4H-SiC (P63mc), Be on Si's site next to Ga on Si's site, 4H polytype, charge -1, on the Si site with 4 C at 1.89 to 1.90 Å, atom: Ga with 4 C at 1.98 to 2.06 Å, part of the defect by HSE06 ΔSCF on r²SCAN geometries (remark: such values missed their lab check, which had only other elements; the ground state's spin is unsure) => Ga 2p XPS chemical shift vs. Ga on the Si site (q = -1) 0.26 eV
a-InGaO (In:Ga = 1:2), Ga atom (neighbours O at 1.87, 1.90, 1.98, 2.00 and 2.09 Å; nearest metal In at 3.08 Å; 2.7 Å from the defect) at interstitial H (charge +1; as a hydroxyl; nearest metals Ga at 2.3 Å, In at 2.4 Å, In at 2.6 Å, Ga at 2.7 Å and In at 2.9 Å) by r²SCAN ΔSCF (remark: not checked against measurements; a learned potential made the glass; without the cell's charged background, about 0.2 eV higher per unit of positive charge) => ΔEB(Ga 2p) with respect to the pristine-film Ga average -0.03 eV
amorphous In-Ga-Zn-O (In:Ga:Zn = 1:3:6), Ga atom (neighbours O at 1.84, 1.88 and 1.95 Å; H at 1.54 Å; nearest metal Zn at 2.86 Å; 1.54 Å from the defect) at an O vacancy holding one H (charge -1; as H on metal; the missing O was bonded to 2 Ga and 1 Zn; nearest metals Ga at 1.7 Å, Zn at 1.9 Å, Ga at 2.5 Å, Zn at 3.2 Å and Ga at 3.3 Å) by r²SCAN ΔSCF (remark: not checked against measurements; a learned potential made the glass; it may ionize in a larger cell; metals trap two of the electrons, and in HSE06 such forms are almost never as stable as charge +1; without the cell's charged background, about 0.2 eV higher per unit of positive charge) => ΔEB(Ga 2p) with respect to the pristine-film Ga average -0.02 eV
a-GaZnO (Ga:Zn = 2:1), Ga atom (with a share of the trapped electrons; neighbours O at 1.87, 1.89 and 1.90 Å; nearest metal Ga at 2.63 Å; 1.45 Å from the defect) at an O vacancy (charge 0; the missing O was bonded to 3 Ga; nearest metals Ga at 1.4 Å, Ga at 1.6 Å, Ga at 2.0 Å, Zn at 3.4 Å and Ga at 3.5 Å) by LAK ΔSCF on r²SCAN geometries (remark: not checked against measurements; a learned potential made the glass) => ΔEB(Ga 2p) with respect to the pristine-film Ga average -0.45 eV
amorphous In-Ga oxide (In:Ga = 1:1), Ga atom (with a share of the trapped electrons; neighbours O at 1.85 and 1.88 Å; H at 1.60 Å; nearest metal In at 2.57 Å; 1.27 Å from the defect) at an O vacancy with one H 2.4 Å away (charge -1; as H on metal; the missing O was bonded to 1 In and 2 Ga; the metals nearest to the vacant site are Ga at 1.3 Å, In at 1.9 Å, Ga at 2.2 Å, Ga at 3.6 Å and In at 3.6 Å) by r²SCAN ΔSCF (remark: not checked against measurements; a learned potential made the glass; metals trap two of the electrons, and in HSE06 such forms are almost never as stable as charge +1; without the cell's charged background, about 0.2 eV higher per unit of positive charge) => ΔEB(Ga 2p) with respect to the pristine-film Ga average -0.71 eV
a-GaZnO (Ga:Zn = 1:5), Ga atom (neighbours O at 1.84, 1.85 and 1.86 Å; H at 1.62 Å; nearest metal Zn at 3.01 Å; 1.62 Å from the defect) at an O vacancy holding one H (charge +1; as H on metal; the missing O was bonded to 2 Ga and 1 Zn; nearest metals Ga at 1.7 Å, Zn at 2.0 Å, Ga at 2.9 Å, Zn at 3.1 Å and Ga at 3.4 Å) by LAK ΔSCF on r²SCAN geometries (remark: not checked against measurements; a learned potential made the glass; without the cell's charged background, about 0.2 eV higher per unit of positive charge) => ΔEB(Ga 2p) with respect to the pristine-film Ga average 0.44 eV
coherently strained Al0.25Ga0.75N on GaN(0001), Ga atom (bonded to 3 N at 1.97 to 2.10 Å and 1 Ga at 2.67 Å; 1.8 Å from the defect's centre; 3.9 Å into the GaN from the interface at the N face (000-1) of GaN) at an N vacancy (charge -1; 3.6 Å into the GaN from the interface at the N face (000-1) of GaN) in a stack by PBEsol ΔSCF on HSE06 geometries (remark: atoms' shifts narrowly missed their lab check; one small model of the interface; the alloy is an ordered stand-in) => Ga 2p binding energy shift with respect to the same atom without the defect -0.77 eV, Ga 2p ΔBE, initial-state part (with defect minus without, same atom) -0.26 eV, final-state (screening) contribution to the Ga 2p binding energy shift relative to the same atom in the defect-free structure -0.51 eV
a-Ga2O3, Ga atom (with a share of the trapped electrons; neighbours O at 1.87, 1.89 and 1.92 Å; nearest metal Ga at 2.46 Å; 1.53 Å from the defect) at an O vacancy (charge 0; the missing O was bonded to 3 Ga; nearest metals Ga at 1.4 Å, Ga at 1.5 Å, Ga at 2.8 Å, Ga at 3.2 Å and Ga at 3.3 Å) by r²SCAN ΔSCF (remark: not checked against measurements; a learned potential made the glass) => ΔEB(Ga 2p) with respect to the pristine-film Ga average -0.53 eV